Simulation summary

compound	space group	theory	volume [Å³/atom]
KS8 (potassium sulfide)	I-4m2, No. 119	r²SCAN	29.5
YHSe2	Pmn21, No. 31	r²SCAN+rVV10	24.2